{"formula": "In for Si in the film (site 1, with 1 Ti, 2 Ge and 2 Si as neighbours) at a contact of amorphous Ti0.50(Si,Ge)0.50 on Si0.5Ge0.5, sample 5", "xc": "PET-MAD (a learned potential, unrelaxed)", "segregation energy relative to the bulk [eV]": -0.461}
{"formula": "P for Ge in the film (site 5, with 3 Ti and 2 Si as neighbours) at a contact of amorphous Ti0.33(Si,Ge)0.67 on Si0.5Ge0.5, sample 3", "xc": "r2SCAN (VASP, relaxed)", "segregation energy relative to the bulk [eV]": -1.32, "ΔΦ_Bn [eV]": 0.00927, "dopant-induced volume change [Å3]": -2.53}
{"formula": "As for Si in plane 3 (site 2, with 2 Ge and 2 Si as neighbours) at a contact of amorphous Ti0.62(Si,Ge)0.38 on Si0.5Ge0.5, sample 1", "xc": "r2SCAN (VASP, unrelaxed)", "segregation energy relative to the bulk [eV]": -0.712, "ΔΦ_Bn [eV]": -0.518}
{"formula": "insertion of AlI into the H3Ge–SH bond", "xc": "HSE06 (Psi4)", "complex binding energy [kJ mol⁻¹]": 22.63, "insertion barrier height [kJ mol⁻¹]": 52.62, "ΔE_rxn [kJ mol⁻¹]": -160.49}